DFT results

r2SCAN gives a Ni₃Sb/a-Al₂O₃ gate stack (remark: a learned potential made the glass; this method failed a lab check: effective work function on HfO₂) a metal gate effective work function of 4.348 eV.